| compound | symmetry | system | functional | remark | result |
|---|---|---|---|---|---|
| ZrTiNi2Cu2In2 | P-4m2 | - | MACE-MPA-0 (machine-learned potential) | - | stiffness matrix element C44 83.47 GPa; isotropic Poisson ratio (VRH) 0.316; isotropic aggregate V_P 5.000 km s⁻¹; polycrystalline transverse sound velocity 2.595 km s⁻¹; Θ_D (elastic) 346.6 K |
| η-Ti3N2 | - | - | SevenNet-0 (machine-learned potential) | - | bulk modulus 165 GPa |
| monoclinic manganese metavanadate | - | - | DFT-PBEsol | - | largest atomic spin magnetic moment 3.855 μ_B |
| Cd5PbTe5S | #146 | - | PBE0 | doubtful: it includes the strain energy of another functional's geometry | E_mix (ref. PbCd5S6 and PbCd5Te6, both R3) 17.26 meV atom⁻¹ |
| pirquitasite (silver zinc tin sulfide) | #82 | - | DFT-r2SCAN | - | theoretical bandgap 0.96 eV |
| Sc5AlN6 | P2/m | - | LDA (VWN) | doubtful: the gap is so narrow that the bands may be crossed or inverted | theoretical smallest valence-to-conduction band gap at the same k-point 0.047 eV |
| K2CdBr2Cl2 | C2/m | -1.5% biaxial strain in the (001) plane | DFT-HSE06 | - | longest Br–X distance (X = first-shell neighbor) 2.855 Å; (001) out-of-plane strain 1.423 % |
| VAg3S2Se2 | #35 | - | r2SCAN+D3(BJ) | doubtful | ε_s 6.4 |